Simulation summary

When Na5CeS4 (Immm) is calculated with r2SCAN+rVV10 shifted to the HSE06 gap, the refractive index for 589 nm light polarised parallel to the a-axis is 1.89, the index of refraction for b-polarized light (589 nm) is 1.85 and the refractive index n$_c$ at 589 nm is 1.87.
When Sr3La(CN2)2F5 (Cm) is calculated with r2SCAN shifted to the HSE06 gap, the index of refraction at 589 nm along a principal axis tilted 10° from a is 1.65, the index of refraction at 589 nm for light polarized 40° from the c-axis is 1.75 and the index of refraction for b-polarized light (589 nm) is 1.91.
We ran r2SCAN+rVV10 shifted to the HSE06 gap on DyTb$_2$Te$_6$Tl$_3$ (C2/m) and found that its index of refraction for b-polarized light (589 nm) is 3.50, its refractive index for 589 nm light polarised parallel to the a-axis is 3.50 and its RI (λ = 589 nm, ⊥ ab plane) is 3.57.
When As$_3$Cs$_4$ (Cmcm) is calculated with r2SCAN+rVV10 shifted to the HSE06 gap, the refractive index for 589 nm light polarised parallel to the a-axis is 2.06, the index of refraction for b-polarized light (589 nm) is 2.64 and the refractive index n$_c$ at 589 nm is 2.51.
We ran r2SCAN+rVV10 shifted to the HSE06 gap on AsCs$_3$Te$_3$ (C2/m) and found that its index of refraction at 589 nm for light polarized 33° from the c-axis is 2.26, its index of refraction for b-polarized light (589 nm) is 2.59 and its index of refraction at 589 nm along a principal axis tilted 38° from a is 2.84.
When F$_6$Hg$_3$O$_2$V (C2/m) is calculated with r2SCAN+U+rVV10 shifted to the HSE06 gap, the index of refraction at 589 nm for light polarized 5° from the c-axis is 1.72, the index of refraction for b-polarized light (589 nm) is 1.90 and the refractive index at 589 nm for light polarized almost perpendicular to the bc plane is 1.96.
We ran r2SCAN shifted to the HSE06 gap on F$_8$HgInLi$_2$ (I$\bar{4}$m2) and found that its refractive index for 589 nm light polarised normal to the c axis is 2.72 and its refractive index n$_c$ at 589 nm is 1.55.
We ran r2SCAN+U shifted to the HSE06 gap on V$_2$O$_3$ (vanadium trioxide) (P1) and found that its 589 nm refractive index along an indicatrix axis inclined at 28° to b is 2.40, its index of refraction at 589 nm along a principal axis tilted 17° from a is 2.41 and its index of refraction at 589 nm for light polarized 19° from the c-axis is 2.49.
We ran r2SCAN+rVV10 shifted to the HSE06 gap on C$_7$H$_8$ClNO$_2$ (P2$_1$/c) and found that its index of refraction for b-polarized light (589 nm) is 1.69, its index of refraction at 589 nm along a principal axis tilted 26° from a is 1.77 and its index of refraction at 589 nm for light polarized 18° from the c-axis is 1.93.
We ran r2SCAN shifted to the HSE06 gap on Na$_2$S$_4$SnU (P2/m) and found that its refractive index at 589 nm for light polarized almost perpendicular to the bc plane is 2.47, its index of refraction at 589 nm for light polarized 3° from the c-axis is 2.94 and its index of refraction for b-polarized light (589 nm) is 3.04.
When PtI4 (Pbca) is calculated with r2SCAN+rVV10 shifted to the HSE06 gap, the refractive index for 589 nm light polarised parallel to the a-axis is 4.67, the index of refraction for b-polarized light (589 nm) is 4.41 and the refractive index n$_c$ at 589 nm is 4.98.
When AmO$_6$Ra$_2$Sb (R$\bar{3}$m) is calculated with r2SCAN shifted to the HSE06 gap, the refractive index for 589 nm light polarised normal to the c axis is 2.02 and the refractive index n$_c$ at 589 nm is 2.08.
We ran r2SCAN+U shifted to the HSE06 gap on NiO$_8$P$_2$Ti (P2$_1$/m) and found that its index of refraction at 589 nm along a principal axis tilted 33° from a is 1.87, its 589 nm refractive index along an indicatrix axis inclined at 6° to b is 1.87 and its index of refraction at 589 nm for light polarized 34° from the c-axis is 1.96.
We ran r2SCAN shifted to the HSE06 gap on ilmenite-type LiTaO3 (R-3) and found that its refractive index for 589 nm light polarised normal to the c axis is 2.07 and its refractive index n$_c$ at 589 nm is 1.88. Experiment gives LiTaO3 (R3c) a refractive index of 2.18 (single crystal, at 630 nm, in the basal plane). Experiment gives LiTaO3 (point group 3m, R3c) a refractive index of 2.18 (along c, 303 K).
We ran r2SCAN shifted to the HSE06 gap on F$_2$In (C2/c) and found that its refractive index at 589 nm for light polarized almost perpendicular to the bc plane is 1.87, its index of refraction for b-polarized light (589 nm) is 1.89 and its index of refraction at 589 nm for light polarized 4° from the c-axis is 1.93.
When BCoNi$_2$O$_5$ (Pbam) is calculated with r2SCAN+U shifted to the HSE06 gap, the refractive index for 589 nm light polarised parallel to the a-axis is 2.26, the index of refraction for b-polarized light (589 nm) is 2.14 and the refractive index n$_c$ at 589 nm is 2.29.
We ran r2SCAN+rVV10 shifted to the HSE06 gap on NdDyH2I4 (P-6m2) and found that its refractive index for 589 nm light polarised normal to the c axis is 2.42 and its refractive index n$_c$ at 589 nm is 2.39.
When C$_8$H$_7$N$_5$O$_2$ (P$\bar{1}$) is calculated with r2SCAN+rVV10 shifted to the HSE06 gap, the index of refraction at 589 nm along a principal axis tilted 26° from a is 1.50, the 589 nm refractive index along an indicatrix axis inclined at 32° to b is 1.97 and the index of refraction at 589 nm for light polarized 35° from the c-axis is 2.26.
When C$_6$H$_{24}$Ba$_2$N$_2$NiO$_{24}$ (P$\bar{1}$) is calculated with r2SCAN+U+rVV10 shifted to the HSE06 gap, the index of refraction at 589 nm along a principal axis tilted 55° from a is 1.49, the index of refraction at 589 nm for light polarized 4° from the c-axis is 1.63 and the index of refraction at 589 nm along a principal axis tilted 40° from a is 1.67.
When Au$_2$IRb$_3$ (I4/mmm) is calculated with r2SCAN shifted to the HSE06 gap, the refractive index for 589 nm light polarised normal to the c axis is 2.08 and the refractive index n$_c$ at 589 nm is 2.06.
When PdSO$_4$ (palladium(II) sulfate) (Cc) is calculated with r2SCAN+rVV10 shifted to the HSE06 gap, the RI (λ = 589 nm, ⊥ ab plane) is 1.70, the refractive index for 589 nm light polarised parallel to the a-axis is 2.05 and the index of refraction for b-polarized light (589 nm) is 2.05.
When Au$_4$CdK$_2$S$_4$ (Ibam) is calculated with r2SCAN shifted to the HSE06 gap, the refractive index for 589 nm light polarised parallel to the a-axis is 2.59, the index of refraction for b-polarized light (589 nm) is 2.52 and the refractive index n$_c$ at 589 nm is 2.47.
We ran r2SCAN shifted to the HSE06 gap on AcClO$_4$Se (C2/m) and found that its index of refraction for b-polarized light (589 nm) is 1.70, its refractive index n$_c$ at 589 nm is 1.76 and its refractive index at 589 nm normal to the bc plane is 1.79.
When ordered Rb$_{1.5}$Na$_{0.5}$AgBi (Pm) is calculated with r2SCAN shifted to the HSE06 gap with spin–orbit coupling, the index of refraction at 589 nm along a principal axis tilted 26° from a is 2.93, the index of refraction for b-polarized light (589 nm) is 3.72 and the index of refraction at 589 nm for light polarized 39° from the c-axis is 4.25.